According to transition-state theory on optB88-vdW//r2SCAN+rVV10 (no better than guessing on published processes), the initial uptake of bis(cyclopentadienyl)ruthenium after the inhibitor (dimethylamino)trimethylsilane (100 Pa; a layer with a one-molecule gap in each cell wherever it stays) on clean Ru(0001) vs. amorphous SiO2 with 4.1 OH/nm² (precursor pressure of 10 Pa) (remark: r2SCAN+rVV10 missed its lab check on sticking probabilities; first steps on ideal surfaces, not a film's selectivity; one patch of a glass that a learned potential made; the slab has a lower form; this approach missed its lab check on selectivity; uptake on Ru(0001) may be too high; uptake on SiO2 may be too high) has a lg of the substrate-to-substrate uptake rate ratio, Ru(0001) divided by SiO2, T = 150 °C of 20.9 and a lg of the substrate-to-substrate uptake rate ratio, Ru(0001) divided by SiO2, T = 250 °C of 17.5.